Calculated properties

[rev-vdW-DF2] reaction Ru(C2H5)Cp(CO)2* → Ru(cyclo[CCHCHCHCH])(C2H5)(CO)2* + H* on Ru(10-15): C-H distance in the transition state (breaking bond) = 1.38 Å, magnitude of the transition state's imaginary frequency (rigid slab) = 538 cm-1, net Bader charge on the adsorbate in the transition state = -1.15 e, zero-point correction to the forward barrier = -0.08 eV